Computed values

Q: What does HSE06@PBE give for NaLaSn2O6 (space group C2/m)?
A: The calculated Eg^dir is 3.965 eV.

Q: What does PBE give for MoZrO₅ (space group Pm)?
A: The E_f is -2.50 eV atom⁻¹.

Q: What does PBEsol give for a sheet of GeSb2Te4 (+1% biaxial strain in its plane) (remark: doubtful)?
A: The IP is 4.63 eV.

Q: What does r2SCAN give for CoRu (space group P63/mmc)?
A: The net spin moment is 1.12 μ_B/atom.

Q: What does AM05 give for SnSi₄Ge₅ (space group I4̄)?
A: The calculated Eg^dir is 1.276 eV.

Task: estimate the PBE result for Mn₃Lu₂Si₆ (space group Cmmm).
Answer: maximum site-projected spin moment 2.620 μ_B

Task: estimate the PW91 result for Ta2TiIrO8 (space group Imm2) (remark: doubtful: it includes the strain energy of another functional's geometry).
Answer: E_f -2.41 eV atom⁻¹

Task: estimate the PBE result for PtFeGd (space group Imma) (-1.2% equibiaxial strain in (001)).
Answer: net spin moment 3.05 μ_B/atom